{"formula": "tetragonal NaCuO", "sg": "I4/mmm", "case": "temperature: 300, carriers: holes, doping: 19", "xc": "DFT (r2SCAN)", "μ_h (AMSET, 300 K, second-best axis) [cm²/(V s)]": 2, "Fröhlich scattering fraction for holes in the impurity-free crystal at room temperature [%]": 96, "Fröhlich scattering rate for holes in the pristine material at room temperature [per ps]": 164.2, "hole drift mobility μ computed using AMSET at a carrier density of 10¹⁹ cm⁻³ and 300 K [cm²/(V s)]": 1, "AMSET electrical conductivity at room temperature for a hole concentration of 10¹⁹ cm⁻³ [S/cm]": 2, "p-type PF_max (AMSET, best axis, 300 K) [μW/(cm K²)]": 5.1}